Simulation summary

According to HSE06 ΔSCF on r²SCAN+rVV10 geometries, an O atom (in a molecule with no bond to the surface; bonded to C) of intact adsorbed CF3COOH on amorphous SiO₂ surface at a coverage of 4.1 Si-CH₃ groups per nm² (0.69 nm⁻² coverage) (remark: its lab check passed, but had no case like this; one small patch, and a learned potential made the glass) has a core-level O 1s binding energy (from the vacuum level of the adsorbate-free surface, calibrated to one measured line) of 537.76 eV and a core-level O 1s binding-energy shift (relative to the substrate's own line) of 0.48 eV.
According to HSE06 ΔSCF on r²SCAN+rVV10 geometries, a surface O atom (bonded to 2 Al, and to Si of the adsorbate; 0.4 Å above the adsorbate-free surface's top heavy atom) beside reacted SiMe3(OH) (split into C2H7OSi (on Al and O) and CH3 (on Al)) on pristine α-Al₂O₃(0001) (0.73 nm⁻² coverage) (remark: its lab check passed, but had no case like this; other products may be lower) has a core-level O 1s binding energy (from the vacuum level of the adsorbate-free surface, calibrated to one measured line) of 536.69 eV and a core-level O 1s binding-energy shift (relative to the substrate's own line) of 1.45 eV.
At the HSE06 ΔSCF on r²SCAN+rVV10 geometries level, a surface O atom (bonded to 3 Hf, and to Al of the adsorbate; 2.9 Å below the adsorbate-free surface's top heavy atom) beside intact adsorbed AlMe2(OiPr) on amorphous HfO2 with 6.7 OH per nm² (coverage 0.84 per nm²) (remark: its lab check passed, but had no case like this; one small patch, and a learned potential made the glass) shows a core-level O 1s binding energy (from the vacuum level of the adsorbate-free surface, calibrated to one measured line) of 535.23 eV and a core-level O 1s binding-energy shift (relative to the substrate's own line) of 0.88 eV.